At the mBJ level, CoBaO2 in P3_121 shows a computed TB-mBJ direct–fundamental bandgap difference ΔEg of 0.00 eV.
At the mBJ level, α-SrSiO3 shows a computed TB-mBJ direct–fundamental bandgap difference ΔEg of 0.05 eV.
At the mBJ level, ZnAlSbTe in R3m shows a computed TB-mBJ direct–fundamental bandgap difference ΔEg of 0.00 eV.
At the mBJ level, Al4SiC4 in P6_3mc shows a computed TB-mBJ direct–fundamental bandgap difference ΔEg of 0.65 eV.
At the mBJ level, wurtz-kesterite SnZnLi2Se4 shows a computed TB-mBJ direct–fundamental bandgap difference ΔEg of 0.00 eV.